Simulation summary

Q: What does SevenNet-0 (machine-learned potential) give for CrZn4Ir4 (Cm, #8)?
A: The B0 is 156 GPa.